Formula & Space group & Functional & Remark & Average electron effective mass [m_e] \\
\hline
C7H9N & Fdd2 & HSE06+D3(BJ) & doubtful & 2.64 \\